{"formula": "Be4N5Re", "sg": "Cc, #9", "case": "compare: mixture", "xc": "PBE against the same mixture", "energy in PBE above the mixture of its competing phases [meV per atom]": 75}
{"formula": "LiN2Nb", "sg": "P-3m1, #164", "xc": "DFT-r2SCAN", "energy of formation [eV per atom]": -0.92}